First-principles data

HSE06 ΔSCF on r²SCAN geometries gives an O atom (neighbours Ga at 1.81 Å (which has 4 O), Zn at 1.95 Å (4 O), In at 2.28 Å (4 O); 3.19 Å from the defect) at an O vacancy (charge 0; the missing O was bonded to 1 In and 2 Ga; nearest metals Ga at 1.4 Å, In at 1.7 Å, Ga at 2.9 Å, Zn at 3.3 Å and Ga at 3.4 Å) in amorphous phase of In-Ga-Zn-O with 1:2:1 cation stoichiometry (remark: not checked against measurements; a learned potential made the glass) an O 1s chemical shift in binding energy, referenced to the average of all O sites in the defect-free film of -0.94 eV.

PBEsol ΔSCF on HSE06 geometries predicts that an O atom (bonded to 4 Al at 1.76 to 2.21 Å; 3.1 Å into the amorphous Al2O3 from the interface) in a stack of In-terminated InAs(001)/Al2O3 heterostructure (remark: atoms' shifts narrowly missed their lab check; one small model of the interface) has a core-level shift (CLS) of O 1s from its mean binding energy at interior sites of the amorphous Al2O3 of 0.52 eV, an O 1s BE shift due to initial-state effects, relative to the average BE inside the a-Al2O3 layer of 0.64 eV and a final-state (relaxation) component of the O 1s chemical shift referenced to the mean peak position inside the amorphous Al2O3 of -0.12 eV.

LAK ΔSCF on r²SCAN geometries gives an O atom (neighbours Ga at 1.87 Å (which has 4 O), Ga at 1.91 Å (5 O), Zn at 2.15 Å (4 O), Zn at 2.24 Å (3 O); 3.17 Å from the defect) at an O vacancy (charge 0; the missing O was bonded to 1 Ga and 3 Zn; nearest metals Ga at 1.6 Å, Zn at 1.8 Å, Zn at 1.8 Å, Zn at 3.1 Å and Ga at 3.4 Å) in amorphous InGaZnO4 generated with a cooling rate of 3 K/ps (remark: not checked against measurements; a learned potential made the glass) an O 1s chemical shift in binding energy, referenced to the average of all O sites in the defect-free film of 1.00 eV.

HSE06 ΔSCF on r²SCAN geometries predicts that an O atom (neighbours Ga at 1.80 Å (which has 4 O), Zn at 1.96 Å (4 O), In at 2.16 Å (5 O); 2.72 Å from the defect) at interstitial H (charge -1; as H on metal; nearest metals Zn at 1.6 Å, Zn at 1.9 Å, Zn at 2.6 Å, Zn at 2.8 Å and Zn at 2.9 Å) in amorphous phase of In-Ga-Zn-O with 1:1:4 cation stoichiometry (remark: not checked against measurements; a learned potential made the glass; usually not the lowest form at this charge; includes a lasting rearrangement of the glass; without the cell's charged background, about 0.2 eV higher per unit of positive charge) has an O 1s chemical shift in binding energy, referenced to the average of all O sites in the defect-free film of -0.16 eV.

HSE06 ΔSCF gives an O atom (bonded to 2 Hf at 2.11 to 2.27 Å and 2 Zr at 2.15 to 2.22 Å; 2.5 Å from the defect's centre; 5.0 Å into the orthorhombic Hf0.5Zr0.5O2 from the interface) at an O vacancy (charge 0; 5.7 Å into the orthorhombic Hf0.5Zr0.5O2 from the interface) in a stack of Hf0.5Zr0.5O2 (orthorhombic, (100) orientation) on SiO2 (amorphous) (remark: atoms' shifts narrowly missed their lab check; one small model of the interface; the alloy is an ordered stand-in) an O 1s core-level shift relative to the same atom in the defect-free structure of 0.04 eV.

r²SCAN ΔSCF predicts that an O atom (neighbours Zn at 1.90 Å (which has 3 O), Zn at 1.96 Å (4 O), Zn at 1.97 Å (4 O), Zn at 2.00 Å (4 O); 2.68 Å from the defect) at an O vacancy (charge +2; the missing O was bonded to 1 In and 2 Zn; nearest metals In at 2.1 Å, Zn at 2.3 Å, Zn at 3.0 Å, Ga at 3.3 Å and Zn at 3.4 Å) in amorphous In-Ga-Zn oxide (In:Ga:Zn = 1:3:6) (remark: not checked against measurements; a learned potential made the glass; without the cell's charged background, about 0.2 eV higher per unit of positive charge) has an O 1s chemical shift in binding energy, referenced to the average of all O sites in the defect-free film of 0.48 eV.

PBEsol ΔSCF on r²SCAN+rVV10 geometries predicts that an O atom (in C2H3O2; bonded to C, and to Si of the surface) of reacted acetic acid (split into C2H3O2 (on Si) and H (on O)) on dried amorphous SiO2, with strained, exposed Si and 1.4 free OH per nm² (coverage 0.69 per nm²) (remark: not checked against measurements; one small patch, and a learned potential made the glass; the surface is metastable, as it has a lower form; other products may be lower) has a ΔBE(O 1s) vs. O bonded to C in AcOH(g) of 0.91 eV.

HSE06 ΔSCF on r²SCAN+rVV10 geometries gives an O atom (in CH3O3S; bonded to S, and to Hf of the surface; one of 2 alike) of reacted MeSO3H (split into CH3O3S (on Hf) and H (on O)) on amorphous HfO2 surface at a coverage of 6.7 OH per nm² (coverage 0.84 × 10¹⁴ cm⁻²) (remark: not checked against measurements; one small patch, and a learned potential made the glass; other products may be lower) an O 1s binding energy shift relative to O bonded to S in gas-phase methanesulfonic acid of -2.25 eV.